With DFT (PBE), we obtain for rhombohedral Ag2O (R-3m, rhombohedral) a magnetic moment of 0.14 μB per atom.